First-principles data

Task: estimate the RPBE//rev-vdW-DF2 result for Rh adatom bearing a cyclic CCHCHCHCH ligand on Rh(100) (remark: the same calculation in rev-vdW-DF2 missed its lab check; an adsorbate's ring lies on the surface, and has nearly left its metal).
Answer: formation energy E_f with respect to solid rhodium and gaseous CH4 and H2 6.63 eV

Q: What does r2SCAN on r2SCAN+rVV10 geometries give for Cd-doped γ-InSe (space group R3m), 3.12% Cd on the In sublattice, 5.3×10²⁰ cm⁻³ (bulk layered crystal, periodic neutral dopants, site beside 3 Se and 1 In (lower half of its layer, along z), undoped r2SCAN+rVV10 lattice, site symmetry 3m, no SOC) (remark: not checked against measurements; another form is close in energy, and other methods may prefer it)?
A: The Fermi level depth below the valence band maximum (undoped host, rigid-band approximation, same hole concentration) is 0.312 eV and the DOS(E_F) of the pristine host under equivalent rigid-band hole doping is 2.9e+21 per eV per cm³.

Task: estimate the r2SCAN-D4/SMD//B3LYP-D4 result for aqueous-phase Si–O bond scission by HF + H3O⁺ in the SiGe model cluster SiH2(GeH3)-OH (associative reaction path, 1 M etchant as a preformed complex, 3 added explicit waters) (remark: this method missed its lab check).
Answer: effective activation Gibbs energy at 25 °C (maximum rise above the lowest preceding minimum, reactants included) 45.8 kJ/mol and log10(k_Eyring/s⁻¹) per bond at 25 °C with 1 mol/L pre-associated etchant 4.8

Task: estimate the TASK on r2SCAN geometries result for Te-site-doped ZnTe (F-43m) with 2.8×10²⁰ N atoms per cm³ (1.56% of that sublattice) (periodic dopant array, charge state q = 0, cell fixed to the undoped r2SCAN+rVV10 lattice, no SOC) (remark: not checked against measurements).
Answer: root-mean-square matrix element for hole scattering by dopants, multiplied by the cell volume, at wavevector transfer 0.45 Å⁻¹ and 0.14 eV from the band edge 5 eV Å³